Computed values

r²SCAN run on interstitial H near the interface of SiO2 on the polar faces of 4H-SiC, 1.0 Å into the 4H-SiC from interface 1, the Si face, (0001), of 4H-SiC against SiO2, bonded to 1 C + 1 Si at charge +1, bonded to 3 Si at charge -1 (remark: one site in one model; a metastable level in HSE06; its depth differs with its charge; the same calculation in HSE06 missed its lab check) finished: transition level above valence band of 4H-SiC (0/-1) = 0.94 eV